crystal; system; theory; remark; electronic contribution to the mean static polarizability [Å^3]
gaseous Mo(NCMe)2; name: bis(acetonitrile)molybdenum; ωB97M-V without VV10//ωB97X-D3(BJ); not checked against measurements; 16.0
gaseous NiF(iPr-amd); name: (N,N'-diisopropylacetamidinato)fluoronickel; ωB97M-V without VV10//ωB97X-D3(BJ); not checked against measurements; 20.9
gaseous Y(NH2)(OEt)2; name: amidodiethoxoyttrium; ωB97M-V without VV10//ωB97X-D3(BJ); not checked against measurements; 16.4
gaseous Sc(tBu)Cl2; name: (tert-butyl)dichloroscandium; ωB97M-V without VV10//ωB97X-D3(BJ); not checked against measurements; 17.0
gaseous CoCp(C2Me2)(CO); name: (2-butyne)(carbonyl)(cyclopentadienyl)cobalt; ωB97M-V without VV10//ωB97X-D3(BJ); not checked against measurements; 21.1
gaseous Co(EtCp)(OH); name: (ethylcyclopentadienyl)(hydroxo)cobalt; ωB97M-V without VV10//ωB97X-D3(BJ); not checked against measurements; 15.8